GGA-PBEsol run on WPt2Co [Cmcm], at 4 GPa finished: largest W–ligand distance in the first coordination shell = 2.790 Å, relative volume variation = -1.266 %
r²SCAN run on Mo4 Sc1 W1 [#12], +1% axial strain in the [001] direction finished: largest W–ligand distance in the first coordination shell = 2.784 Å, average lateral strain = -0.244 %
r²SCAN run on Mo2WPt6Cu3 [Cmmm], +2% biaxial strain in the (001) plane finished: largest W–ligand distance in the first coordination shell = 2.830 Å, perpendicular strain ε⊥ along the (001) normal = -2.569 %
HSE run on Mg3WN4 [C2/m], +0.5% biaxial strain in the (001) plane finished: largest W–ligand distance in the first coordination shell = 1.888 Å, perpendicular strain ε⊥ along the (001) normal = -0.452 %